Computed values

1. Al6Au5O12 (P-62m): DFT-r2SCAN lowest zone-centre optical mode frequency 67 1/cm, maximum phonon frequency ω_max at the Gamma point (no NAC) 770 1/cm
2. Y3Ir2Ge6 (Immm): DFT-r2SCAN lowest zone-centre optical mode frequency 19 1/cm, maximum phonon frequency ω_max at the Gamma point (no NAC) 277 1/cm
3. CaAg3F6 (Cmmm): DFT-r2SCAN lowest zone-centre optical mode frequency -1 1/cm
4. L12 Pt3Sc: DFT-r2SCAN lowest zone-centre optical mode frequency 119 1/cm, maximum phonon frequency ω_max at the Gamma point (no NAC) 227 1/cm
5. InBi2Y5S12 (C2/c): lattice dynamics at Γ (perturbation theory in HSE06, with r2SCAN's k-mesh correction) lowest zone-centre optical mode frequency 49 1/cm, maximum phonon frequency ω_max at the Gamma point (no NAC) 320 1/cm
6. BaVP2O8 (C2/m): r2SCAN+U lowest zone-centre optical mode frequency 77 1/cm
7. TcWTa14Ba8O48 (P312): DFT-r2SCAN lowest zone-centre optical mode frequency 21 1/cm
8. HfCoLa2O6 (P2_1/c): r2SCAN+U+rVV10 lowest zone-centre optical mode frequency 77 1/cm
9. HfMgGd2O6 (P2_1/m): DFT-r2SCAN lowest zone-centre optical mode frequency 81 1/cm